Computed values

Ti2Co3Al3 (R3m) | PET-OMat-S (machine-learned potential) (remark: without LO-TO splitting) | maximum zone-center phonon frequency (no LO-TO splitting) 333 cm^-1
BiSb3Se4Te2 (Pm) | SevenNet-l3i5+D3(BJ) (machine-learned potential) (remark: without LO-TO splitting) | maximum zone-center phonon frequency (no LO-TO splitting) 186 cm^-1
Li2CuAlAs2 (R3m) | PET-MAD-S 1.6 (machine-learned potential) (remark: without LO-TO splitting) | maximum zone-center phonon frequency (no LO-TO splitting) 444 cm^-1
InAlO3 (R3m) | MACE-MPA-0 (machine-learned potential) (remark: without LO-TO splitting) | maximum zone-center phonon frequency (no LO-TO splitting) 620 cm^-1
TaMo2 (Cmcm, No. 63) | EAM (force field) (remark: without LO-TO splitting) | maximum zone-center phonon frequency (no LO-TO splitting) 254 cm^-1
WMoGe2Si2 (C2/m, No. 12) | PET-MAD-S 1.6 (machine-learned potential) (remark: without LO-TO splitting) | maximum zone-center phonon frequency (no LO-TO splitting) 372 cm^-1
PtPdGeSi (Pmc21, No. 26) | DFT (PBE) (remark: without LO-TO splitting) | maximum zone-center phonon frequency (no LO-TO splitting) 358 cm^-1
NaLaGa8 (C2/m, No. 12) | DFT (PBE) (remark: without LO-TO splitting) | maximum zone-center phonon frequency (no LO-TO splitting) 234 cm^-1
Ta2Nb2BC (P-3m1) | PET-OMAD-S (machine-learned potential) (remark: without LO-TO splitting) | maximum zone-center phonon frequency (no LO-TO splitting) 653 cm^-1
WMoSi4 (Cmmm, No. 65) | DFT (PBE) (remark: without LO-TO splitting) | maximum zone-center phonon frequency (no LO-TO splitting) 433 cm^-1
HfZrP2Cl2 (Pm, No. 6) | PBE+D3(BJ) (remark: without LO-TO splitting) | maximum zone-center phonon frequency (no LO-TO splitting) 353 cm^-1
In2Ga3PAs4 (R3m) | PET-OMAD-S (machine-learned potential) (remark: without LO-TO splitting) | maximum zone-center phonon frequency (no LO-TO splitting) 348 cm^-1